{"formula": "OH-terminated α-cristobalite SiO2(101) bearing 4.9 single Si–OH groups per square nanometer", "case": "surface O atom (bonded to Si, and to Hf of the adsorbate; 0.3 Å below the adsorbate-free surface's top heavy atom) beside the adsorbed product of the step O-HfCl3* + Me2NNH2 → O-HfCl2(NHNMe2)* + HCl (earlier: HfCl4 binds at O-H and loses Cl as HCl), at a coverage of 0.61/nm²", "xc": "r2SCAN on r2SCAN+rVV10 geometries", "remark": "the product may have lower forms", "ground-state QTAIM charge of O [e]": -1.45, "Bader charge of O with the core hole (hole charge included) [e]": -0.83}
{"formula": "hydroxylated monoclinic HfO2(-111), with 2.3 terminal OH and 2.3 bridging OH per nm²", "case": "surface O atom (bonded to 2 Hf; accepting an H bond from N; 0.7 Å below the adsorbate-free surface's top heavy atom) beside reacted Ta(NtBu)(NEt2)3 (turned into C16H40N4Ta (with H from the slab, on O)), coverage 0.57 per nm²", "xc": "r2SCAN on r2SCAN+rVV10 geometries", "remark": "other products may be lower", "ground-state QTAIM charge of O [e]": -1.24, "Bader charge of O with the core hole (hole charge included) [e]": -0.75}